| compound | symmetry | case | functional | remark | result |
|---|---|---|---|---|---|
| amorphous Al₂O₃ with 7.2 OH groups/nm² | - | C atom (in a molecule with no bond to the surface; bonded to H, 2 C and Ru; C-C 1.42 to 1.43 Å, C-Ru 2.19 Å; one of 2 alike) of intact adsorbed tricarbonyl(1,3-cyclohexadiene)ruthenium, coverage 0.90 × 10¹⁴ cm⁻² | r²SCAN ΔSCF on r²SCAN+rVV10 geometries | not checked against measurements; one small patch, and a learned potential made the glass; the surface is metastable, as it has a lower form | core-level C 1s binding-energy shift (relative to C bonded to H, 2 C and Ru in gaseous Ru(chd)(CO)3, C-C 1.41 to 1.43 Å, C-Ru 2.19 Å) -0.23 eV; initial-state part of the C 1s shift (relative to C bonded to H, 2 C and Ru in gaseous Ru(chd)(CO)3, C-C 1.41 to 1.43 Å, C-Ru 2.19 Å) 0.48 eV; final-state (screening) part of the C 1s shift (relative to C bonded to H, 2 C and Ru in gaseous Ru(chd)(CO)3, C-C 1.41 to 1.43 Å, C-Ru 2.19 Å) -0.71 eV |
| clean Ge(111) 2×2 surface with Ge adatoms | - | reaction SiH2Br2(g) → SiH2Br* + Br* (dissociative adsorption; SiH2Br goes to the Ge rest atom and Br to the Ge adatom) at an adatom and the nearest rest atom (bare Ge and bare Ge), surface cell area 1.66 nm² | r²SCAN+rVV10 | - | bond distance of the new Si-Ge bond in the product state 2.38 angstrom; bond distance of the new Br-Ge bond in the product state 2.36 angstrom |
| silicon dangling bond with two Si neighbors and one O neighbor, near the interface of a Hf₀.₅Zr₀.₅O₂/SiO₂ bilayer on Si(001) | - | 0.5 Å into the Si from interface 4, the lower (001) face of Si against SiO2, total charge 0, reaction: Si• + H2 → Si-H + H | HSE06 | one path at one site in one model; this method missed its lab check | reaction energy from isolated reactants to isolated products 0.89 eV |
| gas-phase ion-pair formation e⁻ + GaMe3(thf) → GaMe3⁻ + THF⁺ + e⁻ | - | thf: tetrahydrofuran | PBE0-D3(BJ)//ωB97X-D3(BJ) | not checked against measurements | thermodynamic threshold energy at 0 K 9.75 eV |
| the reaction HCOOH* → COOH* + H* on Ru(0001) precovered with 1.3 (Cp) per nm² | - | 1.59 nm² cell | rev-vdW-DF2 | not checked against measurements | Δ_rE for separately adsorbed species -0.85 eV |
| amorphous In-Ga-Zn oxide (In:Ga:Zn = 4:1:1) | - | O atom (bonded to 4 In; 3.87 Å from the defect) at interstitial H (charge -1; as a hydroxyl; nearest metals In at 2.6 Å, In at 2.7 Å, In at 2.7 Å, In at 2.7 Å and In at 2.7 Å) | r²SCAN | such values missed their lab check; a learned potential made the glass; the structure isn't a minimum in HSE06; it may ionize in a larger cell; metals trap two of the electrons, and in HSE06 such forms are almost never as stable as charge +1 | ¹⁷O quadrupolar coupling constant C_Q -3.40 MHz; η_Q 0.43 |
| monoclinic arsenic selenide | P2₁/c | interstitial Ni, Δμ_i = 0 for all elements, relative to the elemental phases | rev-vdW-DF2 with HSE06 band edges | a lower state may be missing; not checked against measurements | defect formation enthalpy with the Fermi energy at midgap 0.17 eV; favored charge state for the Fermi level at the gap center 0.00 e |
| the gas-phase ligand exchange WH3Cl2 + SiH4 → WH4Cl + SiH3Cl | - | - | ωB97M-V//ωB97X-D3(BJ) | not checked against measurements; strong spin-orbit coupling is left out | ΔH_rxn at 298 K 62.6 kJ/mol; Gibbs free energy of the products relative to the reactants at 100 °C and 1 bar 55.5 kJ/mol; Gibbs free energy of the products relative to the reactants at 200 °C and 1 bar 53.4 kJ/mol; Gibbs free energy of the products relative to the reactants at 300 °C and 1 bar 51.2 kJ/mol; Gibbs free energy of the products relative to the reactants at 400 °C and 1 bar 49.0 kJ/mol |
| the gas-phase oxidative addition Pt(CH3)2(CO)2 + CH3CH2I → Pt(C2H5)(CH3)2I(CO)2 | - | - | ωB97M-V//ωB97X-D3(BJ) | this method missed its lab check on transition metals' reaction enthalpies | ΔH_rxn at 298 K -6.9 kJ/mol; Gibbs free energy of the products relative to the reactants at 100 °C and 1 bar 62.2 kJ/mol; Gibbs free energy of the products relative to the reactants at 200 °C and 1 bar 81.2 kJ/mol; Gibbs free energy of the products relative to the reactants at 300 °C and 1 bar 100.1 kJ/mol; Gibbs free energy of the products relative to the reactants at 400 °C and 1 bar 119.0 kJ/mol |
| otherwise H-passivated Si(001)-(2×1) surface | - | band of the twist of BH2 bonded to Ge and Si (one mode per cell) at the reacting site after the step BH3(g) → BH2* + H* (at the two atoms of one dimer (bare Si and bare Ge)), 2.4 nm² supercell | r²SCAN+rVV10 | not checked against measurements; other bonds also changed, which the equation doesn't show; the product may have lower forms | IR intensity per cell with the field normal to the surface 0.0 km/mol |
| the reaction CHCHCCHCH* + O* → CHCHCCHC* + OH* on Ir(100) | - | - | optB88-vdW//rev-vdW-DF2 | not checked against measurements | Δ_rE for separately adsorbed species 0.44 eV |
| monoclinic zirconium dioxide | - | As on the O site, O site with CN = 3, charge q = +5, As off-site after optimization, akin to a close interstitial–vacancy pair | HSE06 | - | 4th shortest As···O contact distance among O atoms adjacent to As or to its initial position 2.02 angstrom; stretching constant k(As–O) for the 4th nearest O among atoms neighboring As or its starting site 0.2 eV/Å²; minimum arsenic–zirconium separation within the combined coordination environment of As and its starting site 2.62 angstrom; As–Zr stretching force constant for the nearest Zr among the neighbors of As and of its initial site 12.0 eV/Å²; 5th shortest As···O contact distance among O atoms adjacent to As or to its initial position 2.93 angstrom; stretching constant k(As–O) for the 5th nearest O among atoms neighboring As or its starting site 0.0 eV/Å² |
| the aqueous oxidation of the Si-Ge bond of SiH(GeH3)(OH)-GeH3 (a cluster model of SiGe) by H2O2 with HF | - | 3 further explicit waters, etchant at 1 mol/L, its parts already together, multistep oxidation | LC-ωPBE-D3(BJ)/SMD//B3LYP-D4 | this method missed its lab check; the change with temperature is unreliable; ωB97M-V's barriers for Ge and SiGe are far above those from measured etch rates | log10 of the reaction rate per bond in 1/s from the Eyring equation at 80 °C with the preassociated etchant complex at 1 M -4.2 |
| bulk MnCl2 | R-3m | etch reaction MnCl2(s) + 2 H2(g) → MnH2(g) + 2 HCl(g) | RPBE//r²SCAN+rVV10 | only r2SCAN+rVV10 has a lab check's verdict | net reaction energy per atom removed 4.37 eV |
| F_Te in free-standing monolayer GaTe | - | - | dielectric-dependent range-separated hybrid r²SCAN | - | upper limit of the stable charge-state range 1 e; q_min (stable charge states) -1 e |
| single O₂ molecule in an interstitial position in amorphous 1:5 In-Ga oxide | - | located by a void, where at net charge 0 it sits as triplet molecular O₂, one end forming a 2.55 Å In–O bond and the other O free of metal bonds | HSE06 (relaxed in HSE06) | a learned potential made the glass; not checked against measurements, and a related check on crystals missed; one site in one model; includes a lasting rearrangement of the glass | E_CBM - E(−2/0) 1.00 eV; E_CBM - E(−1/0) 1.20 eV |
| vacancy-compensated Be-doped Pca2₁ HfO₂, Be on 3.12% of cation sites and vacancies on 1.56% of O sites | - | (111) film with ε_xx = ε_yy = -2% in the film plane, one Hf₃₁BeO₆₃ SQS supercell, homogeneous reversal, former spacer layers carrying the polarization afterwards and former polar layers acting as spacers | LDA | not checked against measurements | switching barrier E_b 48.7 meV per formula unit; energy of the switched state relative to the initial state, with the dopant sites unchanged -5.3 meV per formula unit; c-axis spontaneous polarization, half the polarization change on switching 54.1 μC/cm2 |
| heavily arsenic-doped β-Ga₂O₃ (C2/m) with dopants occupying 4.17% of the gallium sites (1.6×10²¹ atoms/cm³) | - | periodic supercell, dopant charge state q = 0, site next to 6 O, undoped r2SCAN cell parameters, site point group m, SOC not included | TASK on r²SCAN geometries | not checked against measurements; another form is close in energy, and other methods may prefer it; one dopant per cell can't show mixed charge states | number of free charge carriers in the host bands per impurity atom 0.00 |
| monoclinic HfO2 | P21/c | W on Hf's site next to a vacancy of O, on the O site with 4 Hf neighbours at a mean 2.20 Å, net spin 2 μB at charge 0 and 3 μB at charge -1, in a metastable form at charge -1 | HISS | the host also self-traps holes; such values missed their lab check | PL band width W(0 K) for hole capture by the -1 state 0.47 eV |
| α-cristobalite SiO₂(101) with a single-silanol density of 4.9 nm⁻² | - | band of the bend of CH bonded to two C (mixed with the C-C stretch of CH bonded to two C; O-C stretch of CH3 bonded to O; the 3rd highest in wavenumber of 8 such; one mode per cell) at the reacting site after the step O-H* + SiPh(OMe)3 → O-SiPh(OMe)2* + MeOH, 1.6 nm² supercell | r²SCAN+rVV10 | not checked against measurements; the product may have lower forms | IR intensity per cell with the field normal to the surface 42 km/mol |
| pristine Ni(111) | - | Mo atom (in ClMoO2; bonded to 2 O and Cl, and to Ni of the surface) of reacted MoO2Cl2 (split into ClMoO2 (on Ni) and Cl (on Ni)), coverage 1.20 × 10¹⁴ cm⁻² | PBEsol ΔSCF on r²SCAN+rVV10 geometries | not checked against measurements; other products may be lower; less sure for a transition metal in a compound | Mo 3d5/2 CLS (reference: Mo bonded to 2 O and 2 Cl in MoO₂Cl₂ gas, adsorbate-free surface WF added) -4.55 eV |
| amorphous In-Ga-Zn oxide (In:Ga:Zn = 2:1:3) | - | Zn atom (neighbours O at 1.93, 2.02 and 2.05 Å; H at 1.59 Å; nearest metal In at 2.82 Å; 1.59 Å from the defect) at an O vacancy holding two H (charge 0; as two H on metals; the missing O was bonded to 1 Ga and 3 Zn; nearest metals Zn at 1.9 Å, Zn at 2.0 Å, Zn at 2.5 Å, Ga at 3.2 Å and Zn at 3.3 Å) | r²SCAN ΔSCF | not checked against measurements; a learned potential made the glass | Zn 2p core-level binding energy shift relative to the Zn average in the defect-free film -0.04 eV |
| pristine Mo(110) | - | ordered monolayer of the carboxylic acid C8H8O2 (R-COOH → RCOO* + ½ H2, R = benzyl) | rev-vdW-DF2 | not checked against measurements; a small difference, which magnifies errors; at one density or more, a carboxylate has bent over, and binds through its carbon too | ΔE_rxn per additional molecule for a coverage change from 3.58 to 4.09 nm⁻² (exothermic if negative) -2.6 eV; ΔE_rxn per additional molecule for a coverage change from 4.09 to 4.77 nm⁻² (exothermic if negative) -2.5 eV |
| the reaction CHC* → CH* + C* on Sc/Si-terminated ScSi(010) (axes c < a < b) | - | - | optB88-vdW//rev-vdW-DF2 | not checked against measurements | Δ_rE for separately adsorbed species 0.62 eV |